At the ωB97X-D3(BJ) level, the gas-phase formation of Re(OOH)Cl4 and HCl from ReCl5 and H2O2 by protonolysis shows a reaction entropy ΔSr (298 K, 1 bar) of -13.9 J/(mol K) and a change in zero-point energy on reaction of -9.6 kJ/mol. At the RPBE//rev-vdW-DF2 level, the reaction Hf(CH3O)(MeCp)(CH3)* → Hf(CH3O)(MeCp)* + CH3* on Si-terminated HfSi(210) (axes b < c < a) shows an activation energy (Ea) relative to the adsorbed reactant state of 0.98 eV. At the r²SCAN level, an In atom (bonded to 4 O and 1 H; to 4 O without the defect; 1.87 Å from the defect) at an O vacancy holding two H (charge +2; as one H on metal and a hydroxyl; the missing O was bonded to 2 In and 1 Ga; nearest metals Ga at 1.8 Å, In at 2.1 Å, In at 2.5 Å, Ga at 2.9 Å and Zn at 3.1 Å) in amorphous indium gallium zinc oxide with an atomic ratio of In:Ga:Zn = 2:3:1 (remark: such values missed their lab check, which had only other elements; a learned potential made the glass) shows a ¹¹⁵In NQCC (C_Q) of -393 MHz and a quadrupolar asymmetry of 0.15. According to DD-RSH-CAM, rhenium at the aluminum position in ordered In0.25Al0.75As (P-43m) (an ordered alloy) has a dNN(Re–As) at q = -1 of 2.55 angstrom and a distance of the Re atom from the lattice site, charge -1 of 0.00 angstrom.